Calculated properties

CH3-covered Ru(10-11), periodic surface cell of 0.93 square nanometres | RPBE//rev-vdW-DF2 | E_ads per adsorbate at 10.8 nm⁻² (average, negative = bound) -1.13 eV